Computed values

Crystal, Symmetry, Functional, Result
Ac2O(CN2)2, C2/c, DFT (r2SCAN), Bader volume averaged over Ac sites 21.8 Å^3; Bader volume averaged over C sites 6.2 Å^3; Bader volume averaged over O sites 14.0 Å^3; Bader volume averaged over N sites 16.8 Å^3
CrB-type scandium monosilicide, -, DFT (r2SCAN), plasma energy ħω_p 4.05 eV; r.m.s. Fermi speed 4.84 ×10⁵ m/s; product of resistivity and mean free path 14.9 ×10⁻¹⁶ Ω m²; lowest free-carrier plasma energy 2.37 eV; maximum plasma frequency 5.92 eV; ρ × λ (best axis) 6.96 ×10⁻¹⁶ Ω m²
Hg7CdH12, "P-1, triclinic", DFT (r2SCAN), E_f 0.1 eV per atom
Ca2Rh4AuSb3, "P-4m2, tetragonal", DFT (r2SCAN), imaginary part of the dielectric constant due to interband transitions at 0.5 eV 67; imaginary part of the dielectric constant due to interband transitions at 0.75 eV 35; imaginary part of the dielectric constant due to interband transitions at 1 eV 32; imaginary part of the dielectric constant due to interband transitions at 1.25 eV 26; imaginary part of the dielectric constant due to interband transitions at 1.5 eV 23; imaginary part of the dielectric constant due to interband transitions at 2 eV 13
K2AgIrCl6, "R-3, rhombohedral", r2SCAN+rVV10, E_hull 13 meV atom⁻¹; cohesive energy (E_coh) 3.42 eV per atom; crystal density 4.08 g cm⁻³; formation energy E_f calculated with spin–orbit coupling (SOC) -1.374 eV per atom
Cs6Au5Br, C2/m, DFT (r2SCAN), avg. Bader charge (Cs) 0.80 e; avg. Bader charge (Au) -0.79 e; avg. Bader charge (Br) -0.84 e
ZrFeCo, "Imma, orthorhombic", DFT (r2SCAN), 4d orbital population per Zr atom (occupied states) 3.2; barycentre of the filled part of the Zr 4d band referenced to the Fermi energy -2.48 eV; 3d orbital population per Fe atom (occupied states) 6.7; barycentre of the filled part of the Fe 3d band referenced to the Fermi energy -2.82 eV; 3d orbital population per Co atom (occupied states) 7.8; barycentre of the filled part of the Co 3d band referenced to the Fermi energy -2.35 eV
MoNi2Au, "P4/mmm, tetragonal", DFT (r2SCAN), Mo 4d projected DOS at the Fermi level (states/eV per Mo atom) 0.80; Ni 3d projected DOS at the Fermi level (states/eV per Ni atom) 0.61; Au 5d projected DOS at the Fermi level (states/eV per Au atom) 0.15